Calculated properties

With VASP (PBEsol with hybrid band edges), we obtain for 4H-SiC, doped with 10^18.8 cm⁻³ Al, grown at 1800 °C with anion share 1 a log₁₀ of the hole density in cm⁻³ of 16.47, a log10 of the compensating charge concentration in cm⁻³ of 14.86 and a supersaturation Δμ of -0.727 eV.

Calculations on Pd Σ11(113) with N with our DFT code (PBE) yield a GB energy of 0.095 J/m², an E_seg of -0.511 eV per solute, a segregation energy of the least strongly bound solute atom of -0.511 eV and a grain boundary expansion of 0.305 Å.

With r²SCAN, we obtain for NdTa3S6 in P6322 (remark: 4f moments left out) a net magnetic moment μ of 0.00 Bohr magnetons per atom.

Calculations on BaAuGa in Pnma with r²SCAN yield a heat of formation of -0.64 eV per atom.